Simulation summary

## hydrolytic cleavage of the silicon–oxygen bond of the SiO2 model compound Si(OSiH3)F2-OSiH3 by H2O in an aqueous medium, associative reaction in pure water with 2 more waters included explicitly
PBE0-D3(BJ)/SMD//B3LYP-D4 results
remark: this method missed its lab check
ΔG of the product complex vs. separated reactants (25 °C): 25.1 kJ mol⁻¹

## attack of aqueous F⁻, accompanied by NH4⁺, on SiCN (modeled by the Si(CH2SiH3)(OH)2-NHSiH3 cluster) with rupture of the Si–N bond, extra explicit H2O: 3, etchant: 1 mol/L, preassociated, mechanism: associative
ωB97M-V/C-PCM//B3LYP-D4 results
remark: this method missed its lab check
ΔG of the product complex vs. separated reactants (25 °C): -2.5 kJ mol⁻¹

## hydrolytic Si–N bond cleavage in the silicon nitride model cluster Si(NH2)3–N(SiH3)2 by water with CH₃COOH assistance in the aqueous phase, 3 additional explicit water molecules, 1 M etchant, associative mechanism
PBE0-D3(BJ)/SMD//B3LYP-D4 results
remark: this method missed its lab check
ΔG of the product complex vs. separated reactants (25 °C): -83.7 kJ mol⁻¹

## Si–N bond cleavage by H3PO4 at Si(NH2)2-NH in the Si(NH2)2NH(SiH2NH)3 ring (silicon nitride cluster model) in aqueous solution, 3 additional explicit water molecules, 1 M etchant, associative mechanism
ωB97M-V/C-PCM//B3LYP-D4 results
remark: this method missed its lab check
ΔG of the product complex vs. separated reactants (25 °C): -83.5 kJ mol⁻¹

## H3PO4-mediated Si–O bond scission in the SiO2 model cluster Si(OSiH3)(OH)2-OSiH3 in water, 1 additional explicit water molecule(s), etchant 1 mol/L, associative pathway
r2SCAN-D4/SMD//B3LYP-D4 results
remark: this method missed its lab check
ΔG of the product complex vs. separated reactants (25 °C): 23.5 kJ mol⁻¹

## H3PO4-mediated In–N bond scission in the InN model cluster InCl2(H2O)-NHIn(OH)2(H2O) in water, 3 additional explicit waters, etchant concentration 1 mol/L, via initial coordination of the entering group to the metal
LC-ωPBE-D3(BJ)/SMD//B3LYP-D4 results
remark: this method missed its lab check; includes the metal's uptake of water; the metal may hold too few waters; forms with a further bridge, which can be much lower, were left out
ΔG of the product complex vs. separated reactants (25 °C): -89.0 kJ mol⁻¹

## the aqueous cleavage of the Si-Ge bond of Si(GeH3)(OH)2-GeH3 (a cluster model of SiGe) by water, 2 further explicit waters, in pure water, associative path
ωB97M-V/SMD//B3LYP-D4 results
remark: this method missed its lab check
ΔG of the product complex vs. separated reactants (25 °C): -80.9 kJ mol⁻¹

## F⁻-induced Si–N bond scission in Si(NH2)3-NH2 (a cluster representing silicon nitride) in water, 6 additional explicit water molecules, 1 M etchant, associative mechanism
LC-ωPBE-D3(BJ)/SMD//B3LYP-D4 results
remark: this method missed its lab check
ΔG of the product complex vs. separated reactants (25 °C): -36.8 kJ mol⁻¹

## HF-mediated Si–O bond scission in the SiO2 model cluster SiF3-OSiF3 in water, 3 additional explicit water molecules, 1 M etchant, associative mechanism
ωB97M-V/SMD//B3LYP-D4 results
remark: this method missed its lab check
ΔG of the product complex vs. separated reactants (25 °C): -13.1 kJ mol⁻¹

## aqueous Si–N bond breaking in Si(NHSiH3)(NH2)2–NH2 (model cluster for silicon nitride) by the HO2⁻ ion without breaking its O–O bond, 3 additional explicit water molecules, 1 M etchant, associative mechanism
ωB97M-V/SMD//B3LYP-D4 results
remark: this method missed its lab check
ΔG of the product complex vs. separated reactants (25 °C): -22.0 kJ mol⁻¹

## aqueous cleavage of the Si-O bond of Si(OH)3-OGe(OH)3 (a cluster model of SiGe's oxide) by HF with H3PO4, extra explicit H2O: 3, etchant: 1 mol/L, preassociated, mechanism: associative
LC-ωPBE-D3(BJ)/SMD//B3LYP-D4 results
remark: this method missed its lab check
ΔG of the product complex vs. separated reactants (25 °C): -3.3 kJ mol⁻¹

## Hf–N bond breaking by HF2⁻(aq) in the HfF3-NH2 cluster model of an oxidized Hf nitride surface, 3 additional explicit waters, etchant concentration 1 mol/L, via initial coordination of the entering group to the metal
LC-ωPBE-D3(BJ)/SMD//B3LYP-D4 results
remark: this method missed its lab check; includes the metal's uptake of water; the metal may hold too few waters
ΔG of the product complex vs. separated reactants (25 °C): -228.1 kJ mol⁻¹

## acid hydrolysis of the Ge–O bond in Ge(OH)3-OSiH3 (a cluster model of SiGe oxide) with aqueous H3O⁺, 4 additional explicit water molecules, 1 M etchant, associative mechanism
PBE0-D3(BJ)/SMD//B3LYP-D4 results
remark: this method missed its lab check; probably too high, as the hydronium must stay beside the bond
ΔG of the product complex vs. separated reactants (25 °C): 27.0 kJ mol⁻¹

## Hf-O bond breaking by HF2⁻(aq) in HfO2 modeled as a Hf(OH)3-OHf(OH)3 cluster, 6 additional explicit waters, etchant concentration 1 mol/L, via initial coordination of the entering group to the metal
ωB97M-V/C-PCM//B3LYP-D4 results
remark: this method missed its lab check; includes the metal's uptake of water; the metal may hold too few waters; forms with a further bridge, which can be much lower, were left out
ΔG of the product complex vs. separated reactants (25 °C): -245.8 kJ mol⁻¹

## H3PO4-mediated Ge–O bond scission in the GeO2 model cluster Ge(OH)3-OGe(OH)3 in water, 4 additional explicit water molecules, 1 M etchant, associative mechanism
PBE0-D3(BJ)/SMD//B3LYP-D4 results
remark: this method missed its lab check
ΔG of the product complex vs. separated reactants (25 °C): 5.1 kJ mol⁻¹

## the aqueous oxidation of the Si-Si bond of SiF3-SiF3 (a cluster model of silicon) by HO2⁻, 3 further explicit waters, etchant at 1 mol/L, multistep oxidation
LC-ωPBE-D3(BJ)/SMD//B3LYP-D4 results
remark: this method missed its lab check
ΔG of the product complex vs. separated reactants (25 °C): -667.6 kJ mol⁻¹